Calculated properties

PBEsol on HSE06 geometries predicts that S on O's site next to Sn on Hf's site in monoclinic HfO2 (space group P21/c) (charge -1, spin 1/2, on the O site with 3 Hf at a mean 2.08 Å, about C1 symmetry, nucleus: Hf with 7 O at 2.06 to 2.20 Å, 3.88 Å from the atom with the most spin) (remark: this charge is never the stable one) has a N↑ − N↓ in the atom's Voronoi cell of 0.011 electrons. LAK on r²SCAN geometries gives an O atom (bonded to 1 In and 3 Ga; to 1 In and 2 Ga without the defect; 2.65 Å from the defect) at an O vacancy holding two H (charge 0; as two H on metals; the missing O was bonded to 2 Ga and 1 Zn; nearest metals Ga at 1.8 Å, Ga at 2.4 Å, Zn at 2.6 Å, Ga at 3.0 Å and Ga at 3.6 Å) in amorphous In-Ga-Zn oxide (In:Ga:Zn = 1:4:1) (remark: such values missed their lab check; a learned potential made the glass; includes a lasting rearrangement of the glass) a nuclear quadrupole coupling constant C_Q of ¹⁷O of -1.66 MHz. r²SCAN+rVV10 predicts that N2 adsorbed on bare GaAs(110) (coverage 0.74 per nm², intact) has a Bader charge on the adsorbate (net, positive for electron loss) of -0.02 e and a ΔE_vac on adsorption of -0.10 eV. r²SCAN ΔSCF on r²SCAN+rVV10 geometries predicts that a surface N atom (bonded to H and 2 Si; 0.1 Å below the adsorbate-free surface's top heavy atom) beside reacted HBr (split into Br (on Si) and H (on N)) on bare β-Si3N4(10-10) (coverage 0.76 per nm²) (remark: its lab check passed, but had no case like this; other products may be lower) has a binding energy Eb of the nitrogen 1s level with respect to the vacuum level of the surface without adsorbates (calibrated to one measured line) of 403.38 eV, a N 1s binding energy shift relative to the substrate peak of -0.13 eV, an initial-state contribution to the N 1s core-level shift relative to the substrate peak of -0.60 eV and a screening component of the substrate-referenced nitrogen 1s binding-energy shift of 0.47 eV. hybrid DFT (HSE06) gives N_O near the interface of the SiO2-capped polar faces of Al0.25Ga0.75N (2.2 Å into the amorphous SiO2 from interface 1, the metal face, (0001), of Al0.25Ga0.75N against SiO2, at a site bonded to 2 Si) (remark: one site in one model) a total spin magnetization in charge state -2 of 1 μB, a shortest bond length of the N atom, to Si, charge state -2 of 1.729 angstrom, an IAO charge of the N atom, charge state -2 of -1.10 e and a Hirshfeld spin moment of the Ga atom carrying the most spin, charge state -2 of 0.47 μB. rev-vdW-DF2 gives the band of the O-H stretch of weakly hydrogen-bonded OH bonded to Si (the higher in wavenumber of 2 such; 2 modes per cell) at the reacting site after the step Sn-O-H* + HfCl4 → Sn-O-HfCl3* + HCl (earlier: SnCl4 binds at O-H and loses Cl as HCl, then H2O replaces the grafted group's Cl with OH, releasing HCl (three times)) on (101)-oriented alpha-cristobalite SiO2 with 4.9 Q3 Si-OH surface sites per nm² (1.6 nm² cell) (remark: such values missed their lab check in r2SCAN+rVV10; the product may have lower forms) an intensity-weighted harmonic frequency ΣI_iω_i/ΣI_i of 3614 cm^-1. DD-PBE0 on HSE06 geometries predicts that a defect pair of an O dopant on a N site and a C dopant on a N site (O_N–C_N) in 2H-aluminum nitride (charge +1, spin 1/2, about C1 symmetry, nucleus: C with 4 Al at 1.91 to 2.04 Å, part of the defect and with the most spin) has an isotropic ¹³C hyperfine coupling constant of 18.6 MHz, an anisotropic ¹³C HFC A_aniso (A∥ = A_iso + 2A_aniso) of 55.0 MHz and a N↑ − N↓ in the atom's Voronoi cell of 0.610 electrons. DFT (r2SCAN) predicts that a defect pair of a Zn monovacancy and an Ag dopant on a Zn site (V_Zn–Ag_Zn) in wurtzite zinc(II) oxide (space group P6_3mc) (net spin 1 μB at charge -2 and 0 μB at charge -3) (remark: the pair isn't bound at some charges; one charge would lose its carrier to a band; such energies were too low in their lab check) has an E_opt (vertical), electron photoionization to the conduction band from charge -3 of 0.35 eV and a photon energy of vertical emission on hole capture at charge -3, if radiative of 0.91 eV. hybrid DFT (HSE06) predicts that a P vacancy with added H near the interface of pseudomorphic In0.5Ga0.5As on InP(001) (2.3 Å into the InP from interface 1) (remark: one site in one model; this method missed its lab check) has a defect transition level (+2/0) above EV of In0.5Ga0.5As of 0.27 eV. ωB97M-V//ωB97X-D3(BJ) predicts that the gas-phase protolysis ReF6 + HCl → ReClF5 + HF (remark: this method missed its lab check on transition metals' reaction enthalpies; strong spin-orbit coupling is left out) has a ΔH_rxn at 298 K of 13.6 kJ/mol, a ΔG of reaction at 100 °C and 1 bar of 11.2 kJ/mol, a ΔG of reaction at 200 °C and 1 bar of 10.7 kJ/mol, a ΔG of reaction at 300 °C and 1 bar of 10.2 kJ/mol and a ΔG of reaction at 400 °C and 1 bar of 9.8 kJ/mol. DFT (r2SCAN) gives a defect pair of a Zr dopant on an In site and a N dopant on an O site (Zr_In–N_O) in bixbyite indium(III) oxide (in its lowest form at each charge) (remark: not checked against measurements) a V_rel (q = 0) of 1.1 Å³, a minimum dE_f/dε over defect orientations for biaxial tensile strain in the (001) plane, charge state 0 of -24 meV/%, a max. slope of formation energy vs. (001) biaxial tensile strain across orientational variants of the defect, charge 0 of -3 meV/%, a strain derivative of the defect formation energy for uniaxial stress along [110] (tensile strain positive), charge state 0, minimum over defect orientations of -16 meV/% and a dE_f/dε for uniaxial stress ∥ [110] (ε > 0 in tension, q = 0, max. over orientations) of 0 meV/%. HSE06 ΔSCF predicts that an In atom (bonded to 5 O at 2.05 to 2.36 Å; 3.3 Å from the defect's centre; 0.4 Å into the amorphous In3GaZn2O8 from the interface) at C on O's site with added H (charge +7; 0.6 Å into the amorphous In3GaZn2O8 from the interface) in a stack of non-crystalline Al2O3 layer over a non-crystalline In3GaZn2O8 underlayer (remark: atoms' shifts narrowly missed their lab check; one small model of the interface; includes a wider rearrangement of the stack; an unsure alignment; atoms move off their sites) has a defect-induced shift in the In 3d binding energy of the same atom of 1.31 eV. PBEsol + spin-orbit coupling + Landauer transport predicts that the fcc Ir Σ11 (113)[1-10] symmetric tilt GB with N at the boundary (interstitial, 1.17 solute atoms per nm²) (remark: the same calculation in r2SCAN missed its lab check on pure metals' clean boundaries; may not be converged) has an excess specific resistance relative to the clean boundary of 0.033 fΩ m², a RA product of 0.361 fΩ m², an average electron reflection coefficient of 41.2 % and a G/A (Landauer) of 1.140 ×10¹⁵ S/m². r²SCAN+rVV10 gives the etch step (*Ge)GeCl3 + Cl2(g) → *GeCl + GeCl4(g) (Cl2 breaking the last Ge-Ge back bond; once the site has reacted with 2 HCl) on H-covered Ge(111) with one adatom bound to each topmost Ge (1.25 nm² cell) (remark: its k-points omit Γ, so the gap may be too wide) a slab valence band maximum (VBM) including surface states, relative to vacuum, before reaction of -5.42 eV and a pre-reaction lowest unoccupied energy level of the slab with respect to vacuum of -4.38 eV. DFT (r2SCAN) predicts that an O atom (bonded to 3 Ga; 2.75 Å from the defect) at an O vacancy (charge +2; the missing O was bonded to 3 Ga; nearest metals Ga at 1.6 Å, Ga at 2.2 Å, Ga at 2.6 Å, Ga at 3.3 Å and Ga at 3.4 Å) in amorphous ternary oxide containing gallium and zinc in a mole ratio of 5 to 1 (remark: such values missed their lab check; a learned potential made the glass; includes a lasting rearrangement of the glass) has a nuclear quadrupole coupling constant C_Q of ¹⁷O of 4.58 MHz and an EFG asymmetry parameter η of 0.38. PBE0-D3(BJ)/SMD//B3LYP-D4 predicts that the aqueous cleavage of the Ge-Si bond of Ge(SiH3)(OH)F-SiH3 (a cluster model of SiGe) by F⁻ (3 further explicit waters, etchant at 1 mol/L, an alternative to the lowest path found, associative path) (remark: this method missed its lab check; rough, as a constrained structure stands in for a saddle; ωB97M-V's barriers for Ge and SiGe are far above those from measured etch rates) has a largest free energy barrier at 25 °C measured from the reactants or any preceding minimum of 133.8 kJ/mol. r²SCAN with HSE06 band edges + a polaron self-interaction correction predicts that a Ba dopant on an Al site (Ba_Al) in InAl3As4 (space group P-43m) (an ordered alloy, in the growth that favours it most, with chemical potentials relative to the elements of -2.64 eV for Ba and -1.1 eV for Al) (remark: not converged with the cell's size; not checked against measurements) has a defect formation energy at the valence band maximum (q = 0) of 3.10 eV. rev-vdW-DF2 predicts that Al(dmap)(CH3)2 adsorbed on Al/Ni-terminated NiAl(110) precovered with 2.4 dmap per nm² (1.64 nm² cell, dmap: 1-dimethylamino-2-propoxide) (remark: the layer has a lower arrangement that the search missed) has a longest intra-adsorbate Al-C bond length of 1.98 angstrom, a max. C-C bond length (adsorbate) of 1.54 angstrom, a d(Al–O) in the adsorbate of 1.77 angstrom, a d(C–O) in the adsorbate of 1.41 angstrom, a d(Al–N) in the adsorbate of 2.09 angstrom and a longest intra-adsorbate C-N bond length of 1.49 angstrom. RPBE//r²SCAN+rVV10 predicts that the reaction 1/2 S2(g) → S(surface) on originally adsorbate-free Si(100) with buckled dimer rows in p(2×2) order, with 13.5 S nm⁻² added by adsorption (1.18 nm² cell) (remark: r2SCAN+rVV10 missed its lab check on metals; a rebuilt layer, which a real surface needn't reach) has an average reaction energy from zero to this coverage of -1.78 eV and a mean differential reaction energy over the coverage step from 10.2 per nm² to this coverage of -1.89 eV. r²SCAN+rVV10 on rev-vdW-DF2 geometries gives an ordered monolayer of the phosphonic acid C4H11O3P (R-PO(OH)2 → RPO3H* + ½ H2, R = butyl) on unmodified aluminum (111) (3.63 molecules per nm², 1 per cell) (remark: not checked against measurements; a thicker slab binds a little more weakly) an average reaction energy per adsorbate (uncoated surface and gas as reference, negative = favourable) of -2.75 eV. DFT (r2SCAN) gives a Zn atom (neighbours O at 1.89, 1.95, 1.97 and 2.00 Å; nearest metal Ga at 3.10 Å; 3.9 Å from the defect) at an O vacancy holding one H (charge 0; as H on metal; the missing O was bonded to 4 Zn; nearest metals Zn at 1.8 Å, Zn at 2.2 Å, Zn at 2.8 Å, Zn at 2.9 Å and In at 3.4 Å) in amorphous In-Ga-Zn-O (In:Ga:Zn = 1:3:6) (remark: a learned potential made the glass; it may ionize in a larger cell; this form is never the stable one in HSE06) a s-like net spin within the atom's PAW radius of 0.004 electrons, a p contribution to the atom's net spin in its projector augmented-wave (PAW) sphere of 0.003 electrons and a d spin density integrated over the atom's PAW sphere of 0.001 electrons. harmonic transition-state theory on RPBE//rev-vdW-DF2 gives SiF3N(CH3)2* → SiF2N(CH3)2* + F* on the Si-terminated CoSi2(111) surface (remark: the saddle is mainly another motion than the bond's breaking) a common logarithm of the reaction probability per molecule striking the surface from the gas at 300 °C of -16.6. DFT (r2SCAN) gives a Si vacancy near the Al2O3/Si(001) interface (0.4 Å into the Si from interface 2, the lower (001) face of Si against Al2O3, at a site bonded to 2 O + 2 Si, Fermi level at the VBM of Si, against Si) (remark: one site in one model; includes a wider rearrangement of the stack; not checked against measurements) a defect formation energy in charge state -2 of 3.88 eV. r²SCAN on HSE06 geometries predicts that a defect pair of a B dopant on a C site and an Al dopant on a Si site (B_C–Al_Si) in 4H-silicon carbide (4H polytype, charge +1, spin 1/2, on the hexagonal site of Si and the quasi-cubic site of C, about Cs symmetry, nucleus: B with 3 Si at 1.93 to 1.96 Å and 1 Al at 2.38 Å, part of the defect and with the most spin) (remark: this charge is never the stable one; probably depends on the cell's size; a mean over unlike nuclei or directions) has a ¹¹B quadrupolar coupling constant CQ of 4.62 MHz and a N↑ − N↓ in the atom's Voronoi cell of 0.134 electrons.